Calculations on orthorhombic Fe5Ga in Cmmm with N12 yield an atomic volume of 11 Å3/atom.
Calculations on monoclinic Sr4SnGeO8 in C2/m with DFT-PBEsol yield an average nearest-neighbor distance at the 6-coordinate Ge site of 1.907 Å.
Calculations on orthorhombic Ca2Y2AgAuTe6 in Amm2 with DFT-PBEsol yield an atomic volume of 28 Å3/atom.
Calculations on monoclinic BaAgI3 in C2/m with PET-OMat-S (machine-learned potential) yield a compression modulus of 17 GPa.
Calculations on triclinic CuC2N2Se2 in P-1 with r²SCAN+D3(BJ) yield an atomic volume of 19 Å3/atom.
Calculations on FeB-type HfSi with DFT-PBEsol (remark: without LO-TO splitting) yield a highest-frequency Γ mode without LO–TO splitting of 412 cm^-1.
Calculations on triclinic CsHgBiBr3Cl3 in P1 with MACE-MPA-0 (machine-learned potential) yield an atomic volume of 42 Å3/atom.
With DFT (LDA), we obtain for orthorhombic IrPtGeSi in Pmc21 a density of states N(E) averaged over approximately EF ± 0.2 eV of 0.147 states/eV per atom.
With DFT-r2SCAN, we obtain for orthorhombic Sc4Bi3Te in Cmmm a heat of formation of -1.0 eV per atom.
Calculations on tetragonal Cu2HgSiSe4 in I-42m with OFR2 yield a heat of formation of -0.3 eV per atom.
Calculations on trigonal Al6As5N in P31m with DFT-PBEsol yield a hole effective mass (harmonic mean over directions) of 0.300 m_e, a shear modulus (VRH average) of 43.15 GPa, an isotropic Young's modulus in the Voigt–Reuss–Hill (VRH) scheme of 110.6 GPa, a highest zone-center phonon frequency of the computed cell of 588.2 cm^-1, an AlN–AlAs mixing energy (P63mc endmembers as reference) of 91.32 meV per atom and a Poisson's ratio (Hill) of 0.282.
With DFT-r2SCAN, we obtain for tetragonal CaMgBiH in P4/nmm (remark: without LO-TO splitting) a highest-frequency Γ mode without LO–TO splitting of 775 cm^-1.